Crystal, Symmetry, Theory, Effective mass of electrons [m_e]
CsHgBiBr₃Cl₃, P1, r²SCAN, 1.09
AlB₄N₅, I4̄, GFN1-xTB (tight binding), 1.96
BeCdSi₂P₄, I4̄, r²SCAN, 0.35
Zn4SSe2Te, I-4, GGA-PBEsol, 0.11
Ba3Sc2WO9, P-3m1, LDA, 0.72
In₂GaAl₂Sb₅, Imm2, SCAN+rVV10, 0.04
YGaN₂, P4̄m2, r²SCAN, 0.23
Ba2MgS3, Immm, v2-sregTM, 0.46